First-principles data

tetragonal PtPd6Au (space group P4/mmm), neutral Pd vacancy (V(Pd)) (next to 2 Au, 8 Pd and 2 Pt), 32-atom host supercell | DFT-r2SCAN | density of states N(E) averaged over approximately EF ± 0.4 eV 1.471 states/eV per atom
tetragonal Ag2CuSn (space group P4/mmm), Pd on the Cu site (Pd(Cu)), 1 of 8 replaced | MACE-MPA-0 (machine-learned potential) | substitution energy E_sub -1.00 eV
rhombohedral La4Ti3O12 (space group R-3), Mn on the Ti site (Mn(Ti)) (site 2 of 2), 1 of 6 replaced | DFT-r2SCAN | substitution energy E_sub 4.09 eV
rhombohedral In3Al3PAs5 (space group R3), neutral interstitial Al (Al(i)), 24-atom supercell, referenced to the pure elements | DFT-r2SCAN | formation energy E_f 2.91 eV
tetragonal SrPd2P4 (space group I4/mmm), (100) face, slab thickness = 6.9 Å | DFT-r2SCAN | average distance from each atom to its closest neighbor 2.351 Å | film thickness measured between the outermost atomic centers 6.603 Å | shortest interatomic distance d_min 2.179 Å
tetragonal TiMoN (space group I41md), (110) face, slab thickness = 4.4 Å | DFT-PBEsol | calculated electronic band gap 0.00 eV
InGa3P2As2 (space group Cm), (010) surface, 8.0 Å film | BLYP+D3 | calculated smallest direct gap 1.536 eV
Pb4Mg2Ge2SeS7 (space group Fmm2) | PET-OMat-S (machine-learned potential) | maximum phonon frequency at Γ (simulation cell) 249.9 cm^-1
Rb2AgBiCl6 (space group I4/m), S substituting for Cl (4-fold site), 1 in 18 | DFT-PBEsol | substitution energy E_sub 2.19 eV
CuBi, In substituting for Bi (11-fold site) in a sheet, 1 in 16 | optB88-vdW | density of states N(E) averaged over approximately EF ± 0.4 eV 0.333 states/eV per atom
orthorhombic Sr2Rh3Sb4 (space group Fmmm) | r²SCAN+SOC (remark: doubtful: it includes the strain energy of another functional's geometry) | ΔHf -0.69 eV atom⁻¹
V3Sn5Ge (space group C2) | PET-OMat-S (machine-learned potential) | shear sound speed (polycrystalline) 2.558 km s⁻¹ | Debye temperature ΘD from the average sound velocity 317.4 K
tetragonal Mg3WPt12 (space group P4/mmm), Ca on the Mg site (Ca(Mg)) (site 1 of 2), 1 of 6 replaced | DFT (LDA) (remark: doubtful: it includes the strain energy of another functional's geometry) | substitution energy E_sub 0.09 eV
tetragonal Ba2AgO4 (space group I4/mmm) | DFT-PBEsol | cell volume per atom 15.7 Å^3/atom
Zn2PbGeAs4 (space group C2) | DFT-HSE06 | cell volume per atom 24.5 Å^3/atom
HgZn3S2Se2 (space group P3m1), neutral Hg-on-Se antisite (site 3 of 4), 48-atom cell | PBEsol+D3(BJ) | calculated occupied-unoccupied gap 0.051 eV